formula & symmetry & method & remark & effective electron mass m_n* in the direction of largest mass [mₑ] & largest principal effective mass of holes [mₑ] \\
\hline
NaBiTiO4 & P2/c & r2SCAN+rVV10 & or more & 50 & 50 \\